Calculated properties

crystal & case & theory & remark & result \\
\hline
interstitial O near the interface of amorphous HfO2 on amorphous Al2O3 & 3.1 Å into the amorphous HfO2 from interface 1, bonded to 2 Hf + 1 O at charge +2, bonded to 3 Hf at charge -2 & TASK & one site in one model; one charge is only metastable; the glass itself may hold the carrier; not converged with the cell's size; the same calculation in HSE06 missed its lab check & Fermi level above the amorphous HfO$_{2}$ VBM at which charge states +2 and +1 have equal formation energy -0.23 eV \\
near-interfacial H_i defect in an a-HfO$_{2}$/a-SiO$_{2}$ stack & host a-HfO$_{2}$, depth from interface 1: 0.1 Å, bonded neighbors: 1 O at q = +1, 1 Si at q = -1 & HISS & one site in one model; a metastable level in HSE06; the H stays a proton, with its electrons on the stack's own atoms; the same calculation in HSE06 missed its lab check & Fermi level above the amorphous HfO$_{2}$ VBM at which charge states +1 and 0 have equal formation energy 5.70 eV \\